crystal; symmetry; case; functional; remark; surface energy [J/m2]
B2 CoAl; Pm-3m; (110) surface, 14.1 Å film; MEAM (force field); -; 1.77
Ta₂CSe; P6̄m2; (112̄0)-oriented surface, 9.5 Å thick film; SevenNet-0 (machine-learned potential); -; 1.27
GaAlSbAs; R3m; (112̄0)-oriented surface, 4.2 Å thick film; r²SCAN+D3(BJ); doubtful: it includes the strain energy of another functional's geometry; 0.64
Ga₂S₂Te; I4₁md; (100)-oriented surface, 7.2 Å thick film; r²SCAN+rVV10; -; 0.61
D023 ZrAl₃; -; (100)-oriented surface, 6.0 Å thick film; EAM (force field); -; 1.03
LiNbS₃; R3c; (112̄0)-oriented surface, 6.3 Å thick film; DFT (PBEsol); doubtful: it includes the strain energy of another functional's geometry; 0.38
wurtzite GaSb; P63mc; (10-10) surface, 3.7 Å film; PET-MAD-S 1.6 (machine-learned potential); -; 0.42
WTiO₄; Cmmm; (010)-oriented surface, 13.7 Å thick film; PET-OMAD-S (machine-learned potential); -; 0.92
NiRu; P4/mmm; (101)-oriented surface, 12.7 Å thick film; AM05; doubtful: it includes the strain energy of another functional's geometry; 2.56
CuPt-type In₀.₅Al₀.₅P; -; (112̄0)-oriented surface, 4.0 Å thick film; PET-MAD-S 1.6 (machine-learned potential); -; 0.67
Na3LiI4; R-3m; (10-10) surface, 3.9 Å film; WC; doubtful: it includes the strain energy of another functional's geometry; 0.24
MgZnSe2; R-3m; (10-10) surface, 4.4 Å film; r²SCAN+rVV10; doubtful: it includes the strain energy of another functional's geometry; 0.56
TiTaC₂; R3̄m; (112̄0)-oriented surface, 9.3 Å thick film; WC; doubtful: it includes the strain energy of another functional's geometry; 3.97
TiSiC₂; R3m; (112̄0)-oriented surface, 9.5 Å thick film; MS2; doubtful: it includes the strain energy of another functional's geometry; 2.06
AuCoAs₂; P3̄m1; (112̄0)-oriented surface, 3.8 Å thick film; r2SCAN meta-GGA; doubtful: it includes the strain energy of another functional's geometry; 0.46
L21 MnAu₂Al; -; (110)-oriented surface, 6.8 Å thick film; MACE-MPA-0 (machine-learned potential); -; 0.85
InGaAlN3; P21; (001) surface, 9.8 Å film; PBEsol+D3(BJ); doubtful: it includes the strain energy of another functional's geometry; 2.49
MnP-type NiGe; -; (010)-oriented surface, 7.0 Å thick film; PET-OMAD-S (machine-learned potential); -; 1.66
millerite (NiS); R3m; (11-20) surface, 14.1 Å film; DFT (PBE); -; 0.69
Sc2O3; R3m; (11-20) surface, 6.8 Å film; PW91; doubtful: it includes the strain energy of another functional's geometry; 1.08
InGaAlAs₃; P3m1; (112̄0)-oriented surface, 8.2 Å thick film; PBE+D3(BJ); doubtful: it includes the strain energy of another functional's geometry; 0.74
LaCuOS; P4/nmm; (100) surface, 4.0 Å film; PBE+D3(BJ); doubtful: it includes the strain energy of another functional's geometry; 1.03
ZrVWC₂; R3m; (112̄0)-oriented surface, 7.7 Å thick film; r2SCAN meta-GGA; doubtful: it includes the strain energy of another functional's geometry; 2.94
MnP-type WP; Pnma; (100) surface, 5.8 Å film; DFT (PBE); -; 2.19
LaTeF; P4/nmm; (100) surface, 6.4 Å film; DFT (PBEsol); -; 0.75
PbCrO₄; Cmmm; (010)-oriented surface, 13.4 Å thick film; DFT (PBEsol); -; 0.50
Li₄C₂PN₃; Amm2; (110)-oriented surface, 6.0 Å thick film; MACE-MPA-0 (machine-learned potential); -; 0.24
Mg₃P₂; Pn3̄m; (111)-oriented surface, 13.8 Å thick film; DFT (PBEsol); -; 0.45
CoAlO3; R-3; (11-20) surface, 7.2 Å film; PBE+U; doubtful: it includes the strain energy of another functional's geometry; 2.25
ScTaO₄; C2/c; (010)-oriented surface, 10.8 Å thick film; SevenNet-0 (machine-learned potential); -; 0.81
zincblende AlN; -; (110)-oriented surface, 9.3 Å thick film; LAK; doubtful: it includes the strain energy of another functional's geometry; 2.48
Li₂HOI; Pnma; (001)-oriented surface, 6.5 Å thick film; r2SCAN meta-GGA; -; 0.23